Computed values

Calculations on SnSi₅C₆ (R3) ((0001) in-plane biaxial strain of +0.8%) with DFT-PBEsol yield a calculated band gap of 2.32 eV.